ωB97X-D3(BJ) gives gaseous ZrCl4(thf) (name: tetrachloro(tetrahydrofuran)zirconium) a max. bond angle Cl-Zr-O of 178 °.